Relaxed structures from a DFT study of these cases:
- an O vacancy with added S near the interface of amorphous HfO2 on amorphous InGa3Zn2O8
- an O vacancy near the interface of amorphous HfO2 on amorphous InGa3Zn2O8

They can include metastable forms and reference structures, such as a clean host or a free molecule. Learned potentials proposed many of the starting structures, and made any amorphous part.

A periodic cell (Ga30Hf40In10O160Zn20), relaxed in r2SCAN:
260
Lattice="11 0 0 0 11 0 0 0 25.96" pbc="T T T"
O 6.406 8.341 0.007
Ga 0.928 4.894 0.209
O 0.652 1.385 0.45
Ga 1.895 9.339 0.578
O 4.444 10.939 0.647
O 4.606 5.726 0.725
O 0.685 7.976 0.792
O 3.539 8.444 0.91
Zn 4.882 1.851 0.966
O 10.329 5.835 0.973
In 9.729 2.438 1.069
O 7.752 9.947 1.36
O 1.903 5.571 1.685
O 7.291 5.861 1.712
Zn 7.351 0.834 1.79
Zn 7.196 7.957 1.81
In 9.844 9.842 1.896
O 1.066 10.345 1.932
O 3.241 1.97 2.086
O 6.287 2.609 2.15
Zn 5.818 4.558 2.051
Ga 4.625 9.767 2.112
Ga 1.456 1.31 2.167
Ga 0.543 6.812 2.316
Zn 2.743 3.835 2.404
In 3.536 6.805 2.436
O 9.183 7.809 2.359
O 9.415 0.881 2.494
O 0.839 3.138 2.535
O 8.942 3.676 2.564
Ga 8.983 5.545 2.575
O 5.376 8.086 2.818
O 5.849 0.054 3.042
O 1.735 7.884 3.233
O 4.245 4.789 3.276
O 3.405 10.178 3.438
O 10.658 5.784 3.591
Zn 4.13 1.026 3.67
Zn 7.593 2.842 3.673
Ga 1.558 9.72 3.738
O 1.236 0.767 4.047
Ga 0.388 4.141 4.048
O 10.359 9.683 4.087
O 8.218 6.062 4.292
In 10.136 0.85 4.548
In 9.134 7.947 4.529
Ga 6.785 10.646 4.56
O 3.709 6.931 4.667
Ga 5.571 7.834 4.69
O 7.181 8.877 4.756
O 8.037 1.039 4.933
O 1.904 4.649 5.024
O 3.724 2.119 5.137
O 10.374 2.988 5.089
Ga 3.726 5.057 5.063
O 6.68 3.588 5.158
Ga 7.362 5.198 5.64
O 1.736 9.417 5.612
O 5.932 6.35 5.736
Ga 2.827 8.008 5.887
In 2.001 1.32 5.993
O 5.914 0.227 6.08
Zn 5.119 2.873 6.168
O 4.613 8.691 6.28
O 9.79 7.904 6.514
O 10.924 0.435 6.599
Zn 0.046 9.383 6.581
Ga 7.512 1.204 6.772
Ga 10.498 3.312 6.903
O 3.994 4.488 6.857
Zn 1.762 5.043 7.04
Ga 4.744 10.321 7.176
O 1.28 2.824 7.301
O 10.829 5.066 7.291
O 8.168 5.205 7.324
O 2.114 7.049 7.259
O 3.127 0.206 7.431
Zn 5.624 7.239 7.392
O 6.316 2.347 7.619
Ga 9.607 6.412 7.577
O 8.39 10.758 7.648
O 9.126 2.303 7.67
Ga 9.989 0.568 8.293
O 7.126 7.667 8.502
Ga 7.552 9.423 8.621
O 0.316 9.839 8.633
O 5.819 10.258 8.726
In 7.713 3.633 8.77
Ga 4.253 4.634 8.777
O 4.495 6.623 8.809
Ga 2.121 10.435 8.81
Ga 2.727 7.235 9.011
Zn 1.814 2.486 9.108
O 3.39 9.125 9.135
Zn 5.479 1.491 9.216
O 9.933 6.993 9.332
O 3.807 2.864 9.354
O 2.431 5.283 9.35
O 6.016 4.652 9.533
Ga 10.728 8.634 9.986
O 1.955 0.761 10.052
O 7.151 2.012 10.102
O 8.819 9.41 10.064
O 9.879 0.936 10.152
In 6.169 6.636 10.239
O 0.449 3.328 10.251
O 1.436 7.703 10.277
Ga 4.649 9.812 10.399
O 8.649 4.287 10.653
O 4.857 0.557 10.825
Ga 1.341 4.832 10.767
Ga 9.301 6.008 10.775
Ga 8.207 0.818 10.999
O 5.995 8.696 11.126
Zn 0.54 0.417 11.305
In 3.691 2.154 11.391
O 7.955 7.012 11.533
Ga 7.834 8.859 11.546
O 10.907 5.694 11.635
O 4.646 6.471 11.696
In 10.055 2.993 11.815
Zn 6.943 3.5 11.769
O 0.358 9.471 11.763
Ga 1.917 8.344 11.985
O 3.547 9.291 11.968
O 2.379 4.013 12.149
O 5.057 3.496 12.274
O 7.71 10.533 12.297
O 8.232 2.038 12.468
Ga 3.96 4.981 12.453
Zn 5.031 8.05 12.781
O 2.655 1.27 12.899
O 0.012 1.383 12.851
O 2.063 6.743 12.933
O 7.194 4.811 13.374
Zn 3.204 10.548 13.463
O 10.245 7.804 13.631
O 10.911 3.891 13.666
Hf 0.151 5.997 13.677
Zn 10.637 9.698 13.721
Hf 1.443 2.509 13.943
Hf 7.562 0.766 14.09
O 4.148 5.341 14.251
O 2.368 8.865 14.263
O 7.735 3.859 14.359
O 5.861 1.949 14.461
O 4.961 8.06 14.701
O 9.039 10.466 14.683
Hf 3.098 7.017 14.766
Hf 5.71 4.094 14.863
O 9.622 5.647 14.967
Zn 9.12 7.502 15.143
O 3.328 0.273 15.315
O 8.688 1.895 15.31
O 2.76 3.131 15.334
O 1.393 5.952 15.29
O 0.572 10.424 15.323
O 6.293 10.642 15.362
O 0.452 2.09 15.709
Hf 9.424 3.824 15.688
O 6.316 5.552 15.947
Hf 10.082 0.592 16.053
Hf 4.97 1.158 16.098
Hf 2.283 9.814 16.181
O 7.77 7.886 16.346
Hf 5.98 8.862 16.371
O 5.288 3.178 16.683
O 2.573 7.682 16.695
O 10.413 7.705 16.828
O 0.077 4.26 16.963
Hf 1.871 3.068 17.112
Hf 0.799 6.376 17.226
O 4.278 9.639 17.191
O 8.504 4.398 17.362
O 9.834 10.381 17.651
O 5.984 0.996 17.801
O 9.627 1.935 17.787
Hf 6.896 5.78 17.784
O 5.421 7.359 17.773
O 3.431 1.85 17.877
Hf 8.907 8.566 17.989
O 2.244 4.84 18.086
O 7.092 9.609 18.139
O 1.839 10.245 18.052
Hf 3.653 8.05 18.51
O 0.986 1.865 18.684
Hf 5.271 2.776 18.759
Hf 10.089 3.708 18.819
O 8.198 6.891 18.874
O 10.79 5.751 18.951
O 1.627 7.507 19.026
O 5.901 4.715 19.102
Hf 10.197 0.587 19.22
Hf 2.654 0.582 19.369
Hf 6.577 0.057 19.496
O 10.128 8.409 19.653
O 6.987 2.155 19.82
O 3.794 6.432 19.768
O 8.742 4.533 20.028
Hf 1.781 5.603 20.009
O 3.5 9.468 20.013
O 4.669 0.972 20.051
O 8.523 10.824 20.206
O 0.767 10.871 20.346
O 4.227 3.432 20.441
O 0.676 3.933 20.393
O 9.793 2.183 20.49
Hf 9.496 6.432 20.474
Hf 0.883 8.813 20.571
O 6.27 9.804 21.125
O 2.386 1.684 21.183
Hf 4.747 5.286 21.173
Hf 7.777 3.242 21.314
O 0.436 6.79 21.343
O 8.18 7.671 21.413
Hf 0.551 2.295 21.575
O 6.679 4.898 21.833
O 2.677 5.535 21.82
Hf 4.439 9.048 21.88
Hf 8.241 9.613 21.912
Hf 4.269 2.025 22.017
O 5.363 7.176 22.031
O 10.384 9.434 22.042
O 2.355 8.442 22.082
O 9.133 5.492 22.359
O 6.309 2.147 22.489
O 4.221 10.968 22.528
O 4.325 3.978 22.915
Hf 7.28 6.626 22.922
O 8.775 2.772 23.026
Hf 1.718 6.786 23.109
O 0.532 3.467 23.181
O 0.49 0.944 23.293
O 7.351 8.65 23.568
O 8.779 10.757 23.559
Hf 10.779 10.157 23.843
Hf 9.698 4.393 23.945
O 0.45 8.216 24.041
O 4.338 8.919 24.026
O 3.239 1.738 24.076
Hf 7.175 2.158 24.407
O 3.201 6.355 24.416
O 0.385 5.793 24.512
O 5.896 5.928 24.465
O 6.141 0.279 24.629
O 8.641 6.41 24.641
Hf 3.992 10.867 24.567
Hf 1.335 2.198 24.712
Hf 4.217 4.468 24.806
O 1.974 10.326 24.997
O 8.113 3.855 25.161
Hf 7.571 9.958 25.199
O 5.501 2.984 25.392
Hf 4.737 7.449 25.362
Hf 10.265 7.355 25.43
O 2.406 3.84 25.547
O 10.752 3.519 25.577
O 9.68 9.384 25.563
Zn 7.303 5.468 25.816
O 8.243 1.207 25.904
